Compound	System	Functional	Remark	Result
one HF molecule on defect-free suspended single-layer InSe	-	RPBE-D3(0) on r2SCAN+rVV10 geometries	r2SCAN+rVV10 missed its lab check on the few such cases measured; bonds of the sheet break open; the molecule splits and forms again on the way; partly strain, at r2SCAN+rVV10's lattice constant	ΔETS for permeation (vs. free gas) 1.69 eV; permeation barrier from the physisorbed state 1.83 eV
one O₂ molecule on monolayer h-BN (free-standing) with a bicyclic 10-atom pore, one H on each of its 8 edge atoms	relaxed defect with distinct sides, one designated upper	RPBE-D3(0) on r2SCAN+rVV10 geometries	r2SCAN+rVV10 missed its lab check on the few such cases measured; bonds of the sheet break open; the molecule pulls one of the sheet's atoms from its place; one such state, which may not be the lowest	energy relative to the free gas when chemisorbed -1.84 eV
lone H₂ molecule on pristine, unsupported monolayer 1H-WS₂	-	RPBE-D3(0) on r2SCAN+rVV10 geometries	r2SCAN+rVV10 missed its lab check on the few such cases measured; the gas bonds to the opening on its way, and may stay there; the molecule splits and forms again on the way; partly strain, at r2SCAN+rVV10's lattice constant	ΔETS for permeation (vs. free gas) 5.28 eV
one H2 molecule on free-standing graphene with a four-atom hole (one C and its three neighbours)	-	RPBE-D3(0) on r2SCAN+rVV10 geometries	r2SCAN+rVV10 missed its lab check on the few such cases measured; partly strain, at r2SCAN+rVV10's lattice constant	ΔETS for permeation (vs. free gas) 1.22 eV; permeation barrier from the physisorbed state 1.28 eV
one He atom on free-standing monolayer 1H-MoS2 with a hole of one ring (three Mo and three S columns)	-	r2SCAN+rVV10	r2SCAN+rVV10 missed its lab check on the few such cases measured; the empty sheet may be in a higher spin state	ΔETS for permeation (vs. free gas) 0.027 eV; ΔE_ads in the physisorption well (negative when bound) -0.011 eV; permeation barrier from the physisorbed state 0.038 eV